Simulation summary

Compound; Space group; Case; Theory; Remark; Energy of substitution [eV]
Nb3Te4; P63/m, hexagonal; point defect Sn_Nb, 1/12 substitution; PET-OMAD-S (machine-learned potential); -; 2.13
NiMgN; P42/mmc, tetragonal; point defect Mn_Mg, 1/8 substitution; GGA-PBEsol; -; 1.25
PtZnCaGe2; I-4m2, tetragonal; point defect Cd_Ca, 1/5 substitution; OFR2; doubtful: it includes the strain energy of another functional's geometry; 2.67
Ag3CuAl3; I4mm; Co substituting for Ag (next to 4 Ag, 5 Al and 4 Cu), 1 in 15; r²SCAN; -; -0.17
M'-type TaLuO4; -; point defect Cd_Lu, 1/4 substitution; PET-OMat-S+D3(BJ) (machine-learned potential); -; 8.51
Cs2TaClBr5; I4mm; Te substituting for Cl, 1 in 4; r²SCAN; -; 1.48
D019 SnTi3; P63/mmc, hexagonal; point defect As_Sn, 1/6 substitution; r²SCAN; -; -0.52
NiMoP; Pnma, orthorhombic; vanadium replacing molybdenum, 1/8 substitution; HSE; doubtful; -1.26